Calculated properties

Crystal & Space group & System & Method & Formation energy [eV per atom] & expt. \\
\hline
W2NbHSe6 & No. 8 & - & optB86b-vdW & -0.62 & - \\
SrS3 & No. 44 & - & r²SCAN & -1.14 & - \\
Ag3Cs3As2 & No. 166 & - & r2SCAN+rVV10 & -0.44 & - \\
SrLiN2 & No. 38 & - & r²SCAN & -0.43 & - \\
ThBeN2 & No. 122 & - & r2SCAN+rVV10 & -1.19 & - \\
Al4Au4Lu & No. 123 & - & GGA-PBE & -0.47 & - \\
Cs2NaAsBr6 & Fm-3m & - & r2SCAN+rVV10 & -1.41 & - \\
Al5CuMg3 & No. 164 & - & r²SCAN & -0.06 & - \\
PbInNa2 & No. 47 & - & GGA-PBEsol & -0.12 & - \\
Ra2CuZn & R3m & - & r²SCAN & -0.05 & - \\
wurtzite LiF & No. 186 & - & PBE0 & -3.07 & LiF (rock salt, Fm-3m): formation enthalpy -146 kcal/mol \\
TaHfTe6 & No. 6 & - & r2SCAN+rVV10 & -0.51 & - \\
Sc4OSe5 & C2/m & - & r2SCAN+rVV10 & -2.16 & - \\
TlNa3K2O4 & No. 26 & - & r²SCAN & -1.31 & - \\
CuPd2Mg & No. 139 & - & r²SCAN & -0.48 & - \\
Co4BeGaSi2 & P4/mmm & - & r²SCAN & -0.36 & - \\
Hg2SbF7 & No. 12 & - & r2SCAN+D4 & -2.04 & - \\
cubic ZrO & - & - & r²SCAN & -2.44 & - \\
SnNa2O3 & No. 12 & - & r2SCAN+rVV10 & -1.98 & SnNa2O3 (phase not stated): formation enthalpy -276 kcal/mol (298 K) \\
AgTbSe2 & No. 19 & - & r²SCAN & -1.43 & - \\
CsYZnSe3 & Cmcm & - & r²SCAN & -1.67 & - \\
NaSbF6 & No. 148 & - & r2SCAN+rVV10 & -2.76 & NaSbF6 (Fm-3m): formation enthalpy -2060 kJ/mol (298 K) \\
CdSb2Po2Br4 & No. 156 & - & HSE06+D3 & -0.51 & - \\
BeK4P2 & No. 166 & - & r²SCAN & -0.52 & - \\
K2NbVO6 & Imm2 & - & r²SCAN & -2.59 & - \\
TeCl2 & No. 34 & - & r2SCAN+D4 & -0.46 & - \\
Tc2TiGe & No. 225 & - & r²SCAN & -0.41 & - \\
CsP2 & No. 11 & ISPIN = 1 & r2SCAN+rVV10 & -0.49 & - \\
Y3Os8B6 & Fmmm & - & r²SCAN & -0.42 & - \\
Rb2CsI6Br & No. 8 & - & r2SCAN+rVV10 & -1.07 & - \\
VCsN2 & No. 227 & - & r²SCAN & -0.96 & - \\
cubic pyrochlore Nb2Cd2O7 & - & - & r²SCAN & -2.35 & - \\